First-principles data

* MnC12N4H8Se2Cl2 [P-1]: r²SCAN+rVV10 bulk modulus 17 GPa
* monoclinic Ca₂IrGa₂ [C2/m, no. 12]: r2SCAN bulk modulus 58 GPa